Calculated properties

* K2PdBr4Cl2 [C2/m, monoclinic]: r2SCAN+rVV10 shifted to the HSE06 gap refractive index at 589 nm (nearly perpendicular to the bc plane) 2.55, refractive index at 589 nm (at 7° from c) 2.97, refractive index at 589 nm (along b) 3.19
* Rb2NaNpSe4 [P2/m, monoclinic]: r2SCAN+rVV10 shifted to the HSE06 gap refractive index at 589 nm (at 45° from c) 2.24, refractive index at 589 nm (along b) 2.31, refractive index at 589 nm (at 28° from a) 2.76